According to r2SCAN meta-GGA, FeCo3Sb4 (C2/m) has a volume of 17.4 Å³/atom.
According to HSEsol, Ba6Bi5AuCl30 (P-1) has a formation energy of -1.70 eV/atom.
According to r2SCAN meta-GGA, the (110) surface of MgZnO2 (Cmmm) has a surface energy of 0.80 J/m2.
According to RPBE, NaW3C2N2(0001) surface (P6_3/mmc) (slab: large) has an adsorption energy of O by RPBE of 0.73 eV.
At the r2SCAN meta-GGA level, α-CuAlCl4 shows a hole self-trapping energy of 0.25 eV and a depth of the self-trapped hole's level of 0.67 eV.
At the r²SCAN+U, at the ground state's structure level, Ca2GaAl3O8 (Pm) shows an estimated depth of Ce³⁺'s 5d level below the conduction band of 1.06 eV.
At the r2SCAN meta-GGA level, TaNb2Au2C2 (R-3m) shows a net magnetic moment of 0.00 μB/atom.
At the r2SCAN meta-GGA level, Rh5In4Al (P2/m) shows a shear modulus of 72 GPa and a Young's modulus of 190 GPa.
According to r²SCAN+U, scaled to measurement, CaSc2S4 (Pnma) has an energy of Mn²⁺'s emission from r2SCAN+U of 2.01 eV.
At the r2SCAN meta-GGA level, H at an interstitial site (H_i) in Lu2Mg7 (R3m) shows a change of the cell's net moment with one H atom added of 0.00 μB.
According to r2SCAN meta-GGA, SrZn12 (P6/mmm) has a density of 7.03 g/cm³, an energy above competing phases of 87 meV/atom, a cohesive energy of 1.63 eV/atom and a states at Fermi level of 0.27 per eV per atom.
According to r²SCAN+rVV10, CsNbWO5F2 (P1) has a density of 5.43 g/cm³, an energy above competing phases of 18 meV/atom and a cohesive energy of 6.03 eV/atom.